RPBE gives an isolated Mo atom adsorbed at the B-type ledge of Pt(111) (triangular microfacet geometry) (remark: the same calculation in r2SCAN+rVV10 missed its lab check on metal adatoms; the adatom is metastable, as it's lower once it enters or rearranges the surface; the program warned about an electronic state) an adsorption energy at the step foot, relative to the free atom (negative = bound) of -5.012 eV. RPBE gives a single Ir adatom at a close-packed step on Ir(100) (remark: the same calculation in r2SCAN+rVV10 missed its lab check on metal adatoms) an adsorption energy at the step foot, relative to the free atom (negative = bound) of -6.190 eV. DFT-PBEsol gives an isolated Mo atom adsorbed at the B-type ledge of Ru(0001) (triangular microfacet geometry) (remark: the same calculation in r2SCAN+rVV10 missed its lab check on metal adatoms) an adsorption energy at the step foot, relative to the free atom (negative = bound) of -6.605 eV. r2SCAN+rVV10 gives Cu/Cu(111), single adatom at a B-type step with alternating Cu and Ta edge atoms (remark: this method missed its lab check on metal adatoms; the adatom is metastable, as it's lower once it enters or rearranges the surface; the added element's arrangement is assumed) an adsorption energy at the step foot, relative to the free atom (negative = bound) of -4.067 eV. RPBE predicts that an isolated Au adatom at a close-packed step edge of Mo(110) (remark: the same calculation in r2SCAN+rVV10 missed its lab check on metal adatoms) has an adsorption energy at the step foot, relative to the free atom (negative = bound) of -3.374 eV. r2SCAN+rVV10 gives a single Rh adatom at an Ge-substituted A-type step of Rh(111), with every second edge atom replaced by Ge (remark: this method missed its lab check on metal adatoms; the adatom is metastable, as it's lower once it enters or rearranges the surface; the slab's magnetism may be an artefact; the added element's arrangement is assumed) an adsorption energy at the step foot, relative to the free atom (negative = bound) of -5.345 eV. RPBE predicts that a single Cu adatom at an A step (with a square microfacet) of fcc Co(111) (remark: the same calculation in r2SCAN+rVV10 missed its lab check on metal adatoms) has an adsorption energy at the step foot, relative to the free atom (negative = bound) of -3.077 eV. DFT-PBEsol gives a single adatom of W at a step of type A (square microfacet) on Al(111) (remark: the same calculation in r2SCAN+rVV10 missed its lab check on metal adatoms; the adatom is metastable, as it's lower once it enters or rearranges the surface) an adsorption energy at the step foot, relative to the free atom (negative = bound) of -6.518 eV.